Simulation summary

An N atom (in F5H5HfN3W; bonded to 3 H and Hf; donating an H bond to F, donating an H bond to N) of the adsorbed product of the step Hf-N-H* + WF6 → Hf-N-WF5* + HF (earlier: HfCl4 binds at N-H and loses Cl as HCl, then NH3 replaces the grafted group's Cl with NH2, releasing HCl (three times)) on β-Si₃N₄ (0001) with surface densities of 6.0 nm⁻² for NH₂ and 6.0 nm⁻² for NH (surface coverage 0.67 nm⁻²) was studied in HSE06 ΔSCF on r2SCAN+rVV10 geometries (remark: its lab check passed, but had no case like this; the product may have lower forms), where its core-level N 1s binding energy (from the vacuum level of the adsorbate-free surface, calibrated to one measured line) equals 404.00 eV and its core-level N 1s binding-energy shift (relative to the substrate's own line) equals 3.56 eV.

An N atom (in C6H18HfN3; bonded to 2 C and Hf; accepting an H bond from O; one of 3 alike) of the adsorbed product of the step O-H* + Hf(NMe2)4 → O-Hf(NMe2)3* + HNMe2 on 4H-SiC(0001) surface with one OH bonded to each topmost Si atom (surface coverage 1.02 nm⁻²) was studied in r2SCAN ΔSCF on r2SCAN+rVV10 geometries (remark: its lab check passed, but had no case like this; an idealized termination; the product may have lower forms), where its core-level N 1s binding energy (from the vacuum level of the adsorbate-free surface, calibrated to one measured line) equals 402.28 eV.